Calculated properties

1. the gas-phase ligand exchange Ir(acac)(CO)2 + SiH2Cl2 → IrCl(CO)2 + SiH2ClOC(CH3)(CHC(CH3)(O)), acac: acetylacetonate: transition-state theory with Eckart tunneling on r2SCAN-D4//ωB97X-D3(BJ) (remark: not checked against measurements) log₁₀[k∞(100 °C)/(cm³ molec⁻¹ s⁻¹)] -27.8, log₁₀[k∞(200 °C)/(cm³ molec⁻¹ s⁻¹)] -25.1, log₁₀[k∞(300 °C)/(cm³ molec⁻¹ s⁻¹)] -23.4, log₁₀[k∞(400 °C)/(cm³ molec⁻¹ s⁻¹)] -22.1
2. gas-phase abstraction Ru(CH2CHCHCH2)(PhEt) + OH → Ru(cyclo[C(CHCH3)CHCHCHCHCH])(CH2CHCHCH2) + H2O, PhEt: ethylbenzene: transition-state theory with Eckart tunneling on ωB97M-V//ωB97X-D3(BJ) (remark: not checked against measurements; in ωB97M-V at 300 °C it's limited by collisions, so only an upper bound; overstated, as the saddle lies below the reactants) log₁₀[k∞(100 °C)/(cm³ molec⁻¹ s⁻¹)] -9.3, log₁₀[k∞(200 °C)/(cm³ molec⁻¹ s⁻¹)] -9.2, log₁₀[k∞(300 °C)/(cm³ molec⁻¹ s⁻¹)] -9.3, log₁₀[k∞(400 °C)/(cm³ molec⁻¹ s⁻¹)] -9.6
3. the gas-phase silylation TiCl4 + SiH4 → Ti(SiH3)Cl3 + HCl: transition-state theory with Eckart tunneling on ωB97M-V//ωB97X-D3(BJ) (remark: not checked against measurements) log₁₀[k∞(100 °C)/(cm³ molec⁻¹ s⁻¹)] -39.6, log₁₀[k∞(200 °C)/(cm³ molec⁻¹ s⁻¹)] -33.8, log₁₀[k∞(300 °C)/(cm³ molec⁻¹ s⁻¹)] -30.0, log₁₀[k∞(400 °C)/(cm³ molec⁻¹ s⁻¹)] -27.3
4. gas-phase insertion Pt(MeCp)(CH3)3 + SiCl2 → Pt(SiCl2CH3)(MeCp)(CH3)2: transition-state theory with Eckart tunneling on PBE0-D3(BJ)//ωB97X-D3(BJ) (remark: the same calculation in ωB97M-V missed its lab check on rates; may be far slower at low pressure) log₁₀[k∞(100 °C)/(cm³ molec⁻¹ s⁻¹)] -27.0, log₁₀[k∞(200 °C)/(cm³ molec⁻¹ s⁻¹)] -24.7, log₁₀[k∞(300 °C)/(cm³ molec⁻¹ s⁻¹)] -23.2, log₁₀[k∞(400 °C)/(cm³ molec⁻¹ s⁻¹)] -22.1
5. GeCl4 + AlH3 → GeHCl3 + AlH2Cl (gas-phase ligand exchange): transition-state theory with Eckart tunneling on ωB97M-V//ωB97X-D3(BJ) (remark: not checked against measurements; part of the path wasn't followed, so the barrier may be higher; overstated, as the saddle lies below the reactants) log₁₀[k∞(100 °C)/(cm³ molec⁻¹ s⁻¹)] -12.4, log₁₀[k∞(200 °C)/(cm³ molec⁻¹ s⁻¹)] -12.5, log₁₀[k∞(300 °C)/(cm³ molec⁻¹ s⁻¹)] -12.6, log₁₀[k∞(400 °C)/(cm³ molec⁻¹ s⁻¹)] -12.6
6. gas-phase protolysis Ir(EtCp)(cod) + HCOOH → Ir(HCOO)(cod) + EtCpH, EtCpH: 1-ethylcyclopentadiene, cod: 1,5-cyclooctadiene: transition-state theory with Eckart tunneling on ωB97M-V//ωB97X-D3(BJ) (remark: this method missed its lab check on rates) log₁₀[k∞(100 °C)/(cm³ molec⁻¹ s⁻¹)] -30.8, log₁₀[k∞(200 °C)/(cm³ molec⁻¹ s⁻¹)] -27.6, log₁₀[k∞(300 °C)/(cm³ molec⁻¹ s⁻¹)] -25.4, log₁₀[k∞(400 °C)/(cm³ molec⁻¹ s⁻¹)] -23.9
7. gas-phase reaction Al(CH3)3 + HOSiH2OSiH2OH → Al(OSiH2OSiH2OH)(CH3)2 + CH4, path: proton relay through the neighboring OH; second reactant: a molecular model of a pair of neighbouring silanols; surface modeled: silica: transition-state theory with Eckart tunneling on PW6B95-D3(BJ)//ωB97X-D3(BJ) (remark: not checked against measurements; the direct proton transfer may be lower; overstated, as the saddle lies below the reactants) log₁₀[k∞(100 °C)/(cm³ molec⁻¹ s⁻¹)] -11.6, log₁₀[k∞(200 °C)/(cm³ molec⁻¹ s⁻¹)] -12.4, log₁₀[k∞(300 °C)/(cm³ molec⁻¹ s⁻¹)] -12.9, log₁₀[k∞(400 °C)/(cm³ molec⁻¹ s⁻¹)] -13.3
8. formation of CuH(CH3O)Cl from CuCl and CH3OH by gas-phase oxidative addition: transition-state theory with Eckart tunneling on r2SCAN-D4//ωB97X-D3(BJ) (remark: the same calculation in ωB97M-V missed its lab check on rates; needs a change of spin, so may be far slower; may be far slower at low pressure; the pair may be trapped as a complex; a path in another spin may be far faster) log₁₀ k∞ at 100 °C (triplet PES, k∞ in cm³ molec⁻¹ s⁻¹) -38.5, log₁₀ k∞ at 200 °C (triplet PES, k∞ in cm³ molec⁻¹ s⁻¹) -33.1, log₁₀ k∞ at 300 °C (triplet PES, k∞ in cm³ molec⁻¹ s⁻¹) -29.5, log₁₀ k∞ at 400 °C (triplet PES, k∞ in cm³ molec⁻¹ s⁻¹) -26.8
9. MoO2F2 + SiH2Cl2 → MoO2ClF + SiH2ClF (gas-phase ligand exchange): transition-state theory with Eckart tunneling on PBE0-D3(BJ)//ωB97X-D3(BJ) (remark: not checked against measurements) log₁₀[k∞(100 °C)/(cm³ molec⁻¹ s⁻¹)] -22.0, log₁₀[k∞(200 °C)/(cm³ molec⁻¹ s⁻¹)] -20.5, log₁₀[k∞(300 °C)/(cm³ molec⁻¹ s⁻¹)] -19.5, log₁₀[k∞(400 °C)/(cm³ molec⁻¹ s⁻¹)] -18.8
10. gas-phase reaction Al(CH3CH(CH3)O)(CH3)2 + cyclo[NHSiH2NHSiH2] → Al(NHSiH2NHSiH2CH3)(CH3CH(CH3)O)(CH3), second reactant: a molecular model of a silazane ring of two Si; surface modeled: silicon nitride: transition-state theory with Eckart tunneling on PW6B95-D3(BJ)//ωB97X-D3(BJ) (remark: not checked against measurements; a structure keeps a stray imaginary mode; overstated, as the saddle lies below the reactants) log₁₀[k∞(100 °C)/(cm³ molec⁻¹ s⁻¹)] -12.9, log₁₀[k∞(200 °C)/(cm³ molec⁻¹ s⁻¹)] -13.7, log₁₀[k∞(300 °C)/(cm³ molec⁻¹ s⁻¹)] -14.2, log₁₀[k∞(400 °C)/(cm³ molec⁻¹ s⁻¹)] -14.5
11. WBr5 + Si2H6 → WHBr4 + SiH3SiH2Br (gas-phase ligand exchange): transition-state theory with Eckart tunneling on ωB97M-V//ωB97X-D3(BJ) (remark: not checked against measurements; strong spin-orbit coupling is left out) log₁₀[k∞(100 °C)/(cm³ molec⁻¹ s⁻¹)] -21.5, log₁₀[k∞(200 °C)/(cm³ molec⁻¹ s⁻¹)] -20.2, log₁₀[k∞(300 °C)/(cm³ molec⁻¹ s⁻¹)] -19.3, log₁₀[k∞(400 °C)/(cm³ molec⁻¹ s⁻¹)] -18.6
12. gas-phase ligand exchange Ti(N(CH3)2)4 + Si2H6 → TiH(N(CH3)2)3 + CH3N(CH3)SiH2SiH3: transition-state theory with Eckart tunneling on ωB97M-V//ωB97X-D3(BJ) (remark: not checked against measurements) log₁₀[k∞(100 °C)/(cm³ molec⁻¹ s⁻¹)] -22.5, log₁₀[k∞(200 °C)/(cm³ molec⁻¹ s⁻¹)] -21.0, log₁₀[k∞(300 °C)/(cm³ molec⁻¹ s⁻¹)] -20.0, log₁₀[k∞(400 °C)/(cm³ molec⁻¹ s⁻¹)] -19.3
13. TaI5 + SiH2Cl2 → TaClI4 + SiH2ClI (gas-phase ligand exchange): transition-state theory with Eckart tunneling on PBE0-D3(BJ)//ωB97X-D3(BJ) (remark: not checked against measurements) log₁₀[k∞(100 °C)/(cm³ molec⁻¹ s⁻¹)] -23.9, log₁₀[k∞(200 °C)/(cm³ molec⁻¹ s⁻¹)] -22.1, log₁₀[k∞(300 °C)/(cm³ molec⁻¹ s⁻¹)] -20.9, log₁₀[k∞(400 °C)/(cm³ molec⁻¹ s⁻¹)] -20.0
14. BCl3 + N2H4 → BCl2NHNH2 + HCl (gas-phase protonolysis): transition-state theory with Eckart tunneling on CCSD(T)//ωB97X-D3(BJ) (remark: the same calculation in ωB97M-V missed its lab check on rates) log₁₀[k∞(100 °C)/(cm³ molec⁻¹ s⁻¹)] -15.1, log₁₀[k∞(200 °C)/(cm³ molec⁻¹ s⁻¹)] -14.8, log₁₀[k∞(300 °C)/(cm³ molec⁻¹ s⁻¹)] -14.6, log₁₀[k∞(400 °C)/(cm³ molec⁻¹ s⁻¹)] -14.4
15. CrO2Cl2 + HCOOH → CrO2(HCOO)Cl + HCl (gas-phase protonolysis): transition-state theory with Eckart tunneling on r2SCAN-D4//ωB97X-D3(BJ) (remark: the same calculation in ωB97M-V missed its lab check on rates) log₁₀[k∞(100 °C)/(cm³ molec⁻¹ s⁻¹)] -21.7, log₁₀[k∞(200 °C)/(cm³ molec⁻¹ s⁻¹)] -20.2, log₁₀[k∞(300 °C)/(cm³ molec⁻¹ s⁻¹)] -19.2, log₁₀[k∞(400 °C)/(cm³ molec⁻¹ s⁻¹)] -18.5
16. formation of RhH(NH2)Cl(PF3)2 from RhCl(PF3)2 and NH3 by gas-phase oxidative addition: transition-state theory with Eckart tunneling on CCSD(T)//ωB97X-D3(BJ) (remark: the same calculation in ωB97M-V missed its lab check on rates; may be far slower at low pressure; the pair may be trapped as a complex; its basis overbinds saddles with such heavy atoms, so the barrier is probably too low) log₁₀[k∞(100 °C)/(cm³ molec⁻¹ s⁻¹)] -20.3, log₁₀[k∞(200 °C)/(cm³ molec⁻¹ s⁻¹)] -18.9, log₁₀[k∞(300 °C)/(cm³ molec⁻¹ s⁻¹)] -18.0, log₁₀[k∞(400 °C)/(cm³ molec⁻¹ s⁻¹)] -17.3